formula & space group & system & functional & result \\
\hline
monoclinic Cd$_2$CuGaS$_4$ & #8 & - & HSE06 with spin–orbit coupling & intrinsic Seebeck coefficient at 600 K -639 uV/K; intrinsic Seebeck coefficient at 900 K -438 uV/K \\
monoclinic BiSe$_2$ & #12 & mobile holes (h⁺) & HSE06 with spin–orbit coupling & maximum power factor divided by relaxation time at 300 K 19 ×10¹⁰ W/(m K² s); maximum power factor divided by relaxation time at 600 K 43 ×10¹⁰ W/(m K² s); maximum power factor divided by relaxation time at 900 K 65 ×10¹⁰ W/(m K² s) \\